Simulation summary

Calculations on the recoil ejection of F from the surface of Si(111) with a monolayer of F in on-top sites (one per top-layer Si) (PKA: outermost F with 1 F–Si bond to the surface, E_PKA = 6.78 eV, direction: outward normal, cell: 1.15 nm², temperature: 0 K, one trajectory) with r2SCAN molecular dynamics yield a kinetic energy of F along the surface normal at t = 6.83 fs of 4.98 eV, a kinetic energy of F along the surface normal at t = 15.27 fs of 2.97 eV, a kinetic energy of F along the surface normal at t = 24.36 fs of 1.80 eV, a kinetic energy of F along the surface normal at t = 38.66 fs of 1.02 eV and a kinetic energy of F along the surface normal at t = 57.01 fs of 0.68 eV.